Calculated properties

crystal & space group & case & functional & net magnetic moment [μB/atom] \\
\hline
CoFeB$_2$ & Pmc2$_1$, orthorhombic & - & r²SCAN & 0.29 \\
rutile VO$_2$ & - & - & GGA-PBEsol & 0.33 \\
(010) CoFe$_2$ surface & Fmmm, orthorhombic & 7.9 Å film & AM05 & 2.32 \\
TiFeBiPbO$_6$ & Imm2, orthorhombic & - & GGA-PBEsol & 0.50 \\